Formula	Space group	System	Method	Remark	Result
Cd4Zn2S5Te	P1, No. 1	antimony-on-sulfur substitution (site 5 of 5), substituted fraction x = 1/10	DFT-PBEsol	doubtful	net spin moment of the cell 0.333 μB; largest spin moment on one atom 0.069 μB
TaMo3C2N2(11-20) surface	P-6m2, No. 187	thickness t = 4.3 Å	DFT-HSE06	-	calculated band gap 0.00 eV
TiNb2Mo	Fm-3m	W substituting for Nb, 1 in 32	HISS	-	density of states within about 0.4 eV of the Fermi level 1.110 states/eV per atom
ZrCuAl	P-62m	-	DFT-PBEsol	without LO-TO splitting	highest zone-center phonon 342 cm⁻¹
InGa5TeSe5	-	neutral In-on-Ga antisite (site 1 of 5) in a sheet, 36-atom cell, from the pure elements	PET-OMat-S (machine-learned potential)	-	formation energy 0.27 eV
Ni2AgIn(10-10) surface	P-3m1, No. 164	thickness t = 14.6 Å	r²SCAN+rVV10	doubtful: it includes the strain energy of another functional's geometry	surface energy 1.57 J/m²
Co4InS8	F-43m	-	DFT-r2SCAN	doubtful: it includes the strain energy of another functional's geometry	formation energy -0.48 eV per atom
TiRhCu2	I4/mmm, No. 139	hafnium-on-titanium substitution, substituted fraction x = 1/9	MACE-MPA-0 (machine-learned potential)	-	substitution energy -0.36 eV